compound  space group  case  method  remark  result
hexagonal La2AgSi3  P-6m2, hexagonal  -  DFT-PBEsol  -  bulk modulus 86 GPa
rhombohedral Ba2AgSi  R3m, rhombohedral  -  DFT-HSE06  doubtful: it includes the strain energy of another functional's geometry  energy of formation -0.34 eV/atom
trigonal RaFeTeO6  P312, trigonal  neutral iron self-interstitial, 27 atoms/cell  DFT-r2SCAN  doubtful: the moment doesn't fit the electron count, so bands are partly filled on this k-mesh  net spin moment of the cell 18.28 μB; largest spin moment on one atom 3.810 μB
Ba3Al2Ge2  Immm  -  SevenNet-0 (machine-learned potential)  -  volume 32.6 Å³/atom
Y2ScTe2  P4/mbm  -  DFT-HSE06  -  density of states within about 0.4 eV of the Fermi level 0.691 states/eV per atom
orthorhombic Y3ZrAs4  Cmmm, orthorhombic  germanium-for-arsenic substitution (next to 4 Y and 2 Zr), substitution level 1/16  DFT-HSE06  -  substitution energy 1.32 eV
tetragonal La2Co3NiSi4  P-4m2, tetragonal  neutral cobalt-site vacancy (site 1 of 3), 30 atoms/cell  HSE03  -  density of states within about 0.4 eV of the Fermi level 0.409 states/eV per atom; spin polarisation near the Fermi level 9.00 %; net spin moment of the cell 12.45 μB; largest spin moment on one atom 1.691 μB
tetragonal FeGaAl  I4mm, tetragonal  (110) slab, d_slab = 10.7 Å  DFT-r2SCAN  -  surface energy 1.28 J/m2